gaseous Al(Me-amd)(C2H5)2, 10 Pa in 100 Pa of N2, Me-amd: N,N'-dimethylacetamidinate; unimolecular rate theory on ωB97M-V//PBE0-D3(BJ) (remark: this method missed its lab check on main-group rates); common logarithm of the total one-step unimolecular decomposition rate constant, in s⁻¹, at 400 °C -2.7